formula & symmetry & system & method & remark & result \\
\hline
aqueous cleavage of the Si-O bond of SiF3-OB(OH)3⁻ (a cluster model of borosilicate glass) by acid hydrolysis with H3O⁺ & - & 3 additional explicit water molecules, 1 M etchant, associative mechanism & r2SCAN-D4/SMD//B3LYP-D4 & this method missed its lab check & Gibbs energy barrier at 25 °C (largest rise from the reactants or any minimum reached first) 22.6 kJ/mol; log10 of the Eyring rate per bond in s⁻¹ (25 °C, 1 mol/L of etchant) 8.8 \\
the gas-phase dissociative electron attachment e⁻ + AsCl2(NEtMe) → AsCl(NEtMe) + Cl⁻ & - & - & CCSD(T)//ωB97X-D3(BJ) & not checked against measurements & thermochemical threshold energy at 0 K -0.20 eV \\
W_In near the a-Al$_2$O$_3$/bixbyite In$_2$O$_3$(001) interface & - & 0.9 Å past interface 1 into the bixbyite In$_2$O$_3$ & r2SCAN & one site in one model; shallow levels aren't counted & stable charge across the gap of bixbyite In2O3 3 e \\
breakdown of CCCCC already adsorbed on Ni/Si-terminated NiSi(111) into CCC* and C2* & - & - & rev-vdW-DF2 & not checked against measurements; the surface itself rearranges & reaction energy (each species adsorbed separately) -0.57 eV \\
the gas-phase reaction AlEt3(PMe3) → AlEt3 + PMe3 & - & - & r2SCAN-D4//PBE0-D3(BJ) & this method missed its lab check & bond dissociation enthalpy at 298 K 100.1 kJ/mol \\
InP & F$\bar{4}$3m & (111)[11$\bar{2}$] shear at a constant hydrostatic pressure of 4 GPa, other stress components relaxed, stress and strain relative to the hydrostatic state & r2SCAN & - & volume change (at 21% shear strain) -1.5 %; volume change (at 24.5% shear strain) -2.1 %; volume change (at 28% shear strain) -2.8 %; volume change (at 31.5% shear strain) -3.5 %; volume change (at 35% shear strain) -4.4 %; volume change (at 38.5% shear strain) -5.4 % \\
cleavage of the Si–C bond in Si(OSiH$_3$)$_2$(OH)-CH$_3$, a molecular model of low-k organosilicate glass, by the OH⁻ ion in water & - & 3 additional explicit water molecules, 1 M etchant, associative mechanism & ωB97M-V/C-PCM//B3LYP-D4 & this method missed its lab check & Gibbs energy barrier at 25 °C (largest rise from the reactants or any minimum reached first) 132.5 kJ/mol; log10 of the Eyring rate per bond in s⁻¹ (25 °C, 1 mol/L of etchant) -10.4 \\
O$_2$ on H-terminated 4H-SiC(0001), all top-layer Si dangling bonds capped by H & - & coverage 1.02 per nm², reacted: split into 2 × OH (with H from the surface, on Si), 1 O-O bond opened & r2SCAN+rVV10 & not checked against measurements; other products may be lower & reactive adsorption energy from the gas (negative if exothermic) -7.04 eV \\
H/Si(001)-(2×1) & - & reaction H* + H* → H2(g) (recombinative desorption) at the two atoms of one dimer (Si-H and Ge-H), 2.36 nm² supercell & transition-state theory on r2SCAN+rVV10 & this method missed its lab check on barriers; a higher saddle may lie on the way; other bonds change too; the surface rearranged as it relaxed & log10 of the rate constant of crossing the barrier in s⁻¹ (400 °C) -3.2; log10 of the rate constant of crossing the barrier in s⁻¹ (600 °C) 0.7; log10 of the rate constant of crossing the barrier in s⁻¹ (800 °C) 3.1; log10 of the rate constant of crossing the barrier in s⁻¹ (1000 °C) 4.7 \\
gaseous AlH3(thf)⁺ & - & doublet, cation of: trihydrido(tetrahydrofuran)aluminium & ωB97X-D3(BJ) & - & Hirshfeld charge on the Al atom 0.59 e; least positive Hirshfeld charge on one lone H on the central Al -0.11 e; most positive Hirshfeld charge on one lone H on the central Al 0.00 e; Hirshfeld charge on the tetrahydrofuran ligand 0.52 e; Hirshfeld spin population on the Al atom 0.31; lowest Hirshfeld spin population on one lone H on the central Al 0.00 \\
InGaZnO$_4$ in a low-density amorphous state at 5.24 g/cm³ & - & Zn atom (neighbours O at 1.85, 1.85 and 2.06 Å; nearest metal Zn at 3.15 Å; 3.97 Å from the defect) at interstitial H (charge +1; as a hydroxyl; nearest metals Zn at 2.7 Å, Zn at 2.7 Å, Zn at 2.7 Å, Zn at 3.5 Å and In at 3.8 Å) & r2SCAN & such values missed their lab check; a learned potential made the glass & quadrupole coupling C_Q of ⁶⁷Zn 48.3 MHz; field-gradient asymmetry η 0.78 \\
TiO$_2$ in the anatase structure & - & (112) film coherently strained by +1% in plane, C2/c, undistorted anatase frame with a ≤ b, monodomain at 0 K and fixed strain & r2SCAN+rVV10 with PBEsol's Born charges and ε∞ & this method missed its lab check & mean static permittivity 50.1; static permittivity normal to the film 49.0; static permittivity along a 60.9; static permittivity along b 60.9; static permittivity along c 28.5 \\
short-circuited Rh/BaTiO$_3$/Rh heterostructure (tetragonal P4mm film, all layers (001)-oriented) & - & 17 cation planes thick, ending in BaO, fcc Rh strained to fit the film, abrupt single-domain model & RPBE on r2SCAN+rVV10 geometries & the same calculation in r2SCAN+rVV10 missed its lab check; a band edge may be pinned at the Fermi level; includes any change in the interface's bonding & change in the electron barrier on polarization switching (pointing away from the electrode minus toward it) -0.34 eV \\
calcium–bromine neutral-atom pair in isolation & - & head-on impact, CM-frame energies, lowest electronic state obtained & scalar-relativistic LDA & not checked against measurements & distance of closest approach (at 1000 eV) 0.539 Å; distance of closest approach (at 3000 eV) 0.3705 Å \\
diffusion of carbon atoms through the body-centred cubic tungsten lattice & - & - & r2SCAN & this method missed its lab check & energy of the substitutional C above the most stable state of C there 1.44 eV; energy of the interstitial C above the most stable state of C there 0.00 eV \\
a-Si$_3$N$_4$ with an areal density of 4.3 per nm² for NH$_2$ and 4.3 per nm² for NH & - & tricarbonyl(trimethylenemethane)ruthenium adsorbed on a full inhibitor layer of butanoic acid (bound by nPrCOOH + NH2* → C4H7O2* + NH3; 4.3 per nm²), 1.16 nm² supercell, gas pressure 10 Pa & transition-state theory on ωB97M-V//r2SCAN+rVV10 & not checked against measurements; one patch of a glass that a learned potential made; the slab has a lower form; with estimated vibrations & log10 of the equilibrium fractional coverage by the intact molecule, ignoring reactions (250 °C) -8.5 \\
gaseous SnF2Cl2 & - & name: dichlorodifluorotin & PBE0-D3(BJ)//ωB97X-D3(BJ) & not checked against measurements & vertical ionization energy 12.35 eV; adiabatic ionization energy 11.76 eV; vertical electron affinity 1.39 eV; adiabatic electron affinity 2.59 eV; anion vertical detachment energy 3.86 eV \\
ferroelectric orthorhombic (Pca2_1) Hf$_{0.5}$Zr$_{0.5}$O$_2$ with 1.56% uncompensated oxygen vacancies (per O site) & - & film orientation (111), 0% biaxial strain, Hf$_{16}$Zr$_{16}$O$_{63}$ simulation cell, one quasi-random structure & r2SCAN+rVV10 & not checked against measurements & mean static permittivity (at fixed strain) 22.9; static permittivity normal to the film (at fixed strain) 23.2; mean optical permittivity 5.09; static permittivity along the long axis a (at fixed strain) 20.2; static permittivity along b (at fixed strain) 24.8; static permittivity along the polar axis c (at fixed strain) 23.9 \\
amorphous HfO2 on amorphous InGaZnO4 & - & O atom (bonded to 1 O at 1.48 Å and 3 Hf at 2.18 to 2.66 Å; 5.3 Å from the defect's centre; 4.0 Å into the amorphous HfO2 from the interface) at an O vacancy with added 2 F (charge +2; 0.9 Å into the amorphous HfO2 from the interface) in a stack & PBEsol ΔSCF on HSE06 geometries & atoms' shifts narrowly missed their lab check; one small model of the interface; includes a wider rearrangement of the stack; atoms move off their sites; a final state kept from drawing electrons into an empty level; the band offset between the layers probably has the wrong sign & core-level O 1s binding-energy shift (relative to the mean line inside the amorphous InGaZnO4 without the defect) 1.82 eV; initial-state part of the O 1s shift (relative to the mean line inside the amorphous InGaZnO4 without the defect) 1.61 eV; final-state (screening) part of the O 1s shift (relative to the mean line inside the amorphous InGaZnO4 without the defect) 0.21 eV \\
TiCl3 adsorbed on Si-terminated C49-TiSi2(021) (axes a < c < b) & - & - & r2SCAN+rVV10//rev-vdW-DF2 & the same calculation in rev-vdW-DF2 missed its lab check; the surface itself rearranges & adsorption energy (negative if bound) -2.42 eV; formation energy (against Ti(s), HCl(g) and H2(g)) -5.45 eV \\
[Mn(H$_2$O)$_6$]²⁺(aq) + C$_3$H$_4$N$_2$(aq) ⇌ [Mn(C$_3$H$_4$N$_2$)(H$_2$O)$_5$]²⁺(aq) + H$_2$O & - & ligand, in any protonation state: pyrazole & PBE0-D3(BJ)/SMD//B3LYP-D4 with 12 explicit outer waters & the same calculation in ωB97M-V/SMD missed its lab check; the method's mean absolute error on like measurements is 2.2 log units & log10 of the binding constant at 25 °C 2.7 \\
PtAg3 & Pm-3m & r2SCAN structure & r2SCAN + SOC & - & mean Fermi velocity 10.2 ×10⁵ m/s \\
Si$_2$W & I4/mmm & unsupported nanowire of diameter 1.65 nm with its axis along [100], made, 51 atoms/cell, cell formula W$_{17}$Si$_{34}$ & r2SCAN & magnetic here, unlike the bulk, perhaps spuriously; functionals differ widely on its moments & largest atomic magnetic moment 0.47 μB; lowest atomic magnetic moment (negative if opposed to the largest) -0.02 μB; net sum of the atomic magnetic moments (per 51-atom cell) 1.30 μB \\
ZrO$_2$($\bar{1}$11) (monoclinic, hydroxylated, bridging OH at 4.5 nm⁻²) & - & surface O atom (bonded to H and Zr, and to Hf of the adsorbate; 0.4 Å above the adsorbate-free surface's top heavy atom) beside the adsorbed product of the step O-H* + HfCl4 → O-HfCl3* + HCl, coverage 0.75 × 10¹⁴ cm⁻² & r2SCAN+rVV10 & the product may have lower forms & bond length O-H 0.96 Å; bond length O-Zr 2.17 Å; bond length O-Hf (to the adsorbate) 2.06 Å \\
bare Cu(100) & - & ordered monolayer of the phosphonic acid C10H6F17O3P (R-PO(OH)2 → RPO3H* + ½ H2, R = 1H,1H,2H,2H-perfluorodecyl), 2.25 molecules per nm², 1 per cell & optB88-vdW on rev-vdW-DF2 geometries & this kind of calculation missed its lab check; such changes were mostly too negative; noisy by about 0.05 eV & change in work function on coating -0.57 eV \\
polar orthorhombic (Pca21) Hf0.5Zr0.5O2 with La on 6.25% of the cation sites, Ga on 6.25% of the cation sites and compensating vacancies on 3.12% of the O sites & - & stress-free, one quasi-random Hf14Zr14La2Ga2O62 cell, uniform polarization reversal with the polar and spacer layers swapping roles & r2SCAN & not checked against measurements & switching barrier 25.7 meV per formula unit; energy of the reversed state relative to the start, with the dopants left in place 6.2 meV per formula unit; spontaneous polarization (half the charge switched along c) 41.7 μC/cm² \\
the gas-phase dissociative ionization e⁻ + AlMe2(OEt) → AlMe(OEt)⁺ + CH3 + 2 e⁻ & - & - & PBE0-D3(BJ)//ωB97X-D3(BJ) & not checked against measurements & thermochemical threshold energy at 0 K 9.77 eV \\
unsupported (111) nanosheet of 5 cation layers taken from the cubic P$\bar{4}$3m polymorph of HfO$_2$ & - & with 2 NH in place of 2 O per face in a 44 Å² surface unit cell & r2SCAN+rVV10 & not checked against measurements; the film left that phase as it relaxed, and what it became depends on the search; sensitive to the arrangement of H & mean cation Bader charge in cation layer 1 (counted from the face with the higher vacuum level) 2.59 e; mean cation Bader charge in cation layer 2 (counted from the face with the higher vacuum level) 2.65 e; mean cation Bader charge in cation layer 3 (counted from the face with the higher vacuum level) 2.66 e; mean cation Bader charge in cation layer 4 (counted from the face with the higher vacuum level) 2.66 e; mean cation Bader charge in cation layer 5 (counted from the face with the higher vacuum level) 2.60 e \\
gas-phase RhCl(CO)$_2$ + CH$_4$ → RhH(CH$_3$)Cl(CO)$_2$ oxidative addition transition state & - & singlet-state reaction & ωB97X-D3(BJ) & - & C-H distance (breaking bond) 1.77 Å; C-H Mayer bond order (breaking bond) 0.22; Rh-C distance (forming bond) 2.09 Å; Rh-C Mayer bond order (forming bond) 0.77; Rh-H distance (forming bond) 1.53 Å; Rh-H Mayer bond order (forming bond) 0.79 \\
gaseous SiMe(OSiH3)⁺ & - & doublet, cation of: methyl(siloxo)silicon & ωB97X-D3(BJ) & - & zero-point energy 1.808 eV \\
clean wurtzite ZnO(10$\bar{1}$0) & - & Cl atom (in Cl3Hf; bonded to Hf) of the adsorbed product of the step HfCl4 → HfCl3* + Cl*, coverage 0.75 × 10¹⁴ cm⁻² & PBEsol ΔSCF on r2SCAN+rVV10 geometries & not checked against measurements; the product may have lower forms & core-level Cl 2p3/2 binding-energy shift (relative to Cl bonded to Hf in gaseous HfCl4) -1.41 eV \\
atomic nitrogen adsorbed on rhodium (111) with fluorine preadsorbed at 13.9 atoms/nm² & - & supercell area of 1.01 nm² & RPBE//rev-vdW-DF2 & the same calculation in rev-vdW-DF2 missed its lab check on clean surfaces & formation energy (against NH3(g) and H2(g)) 2.85 eV; change in adsorption energy from the clean surface (positive if weaker) 2.08 eV \\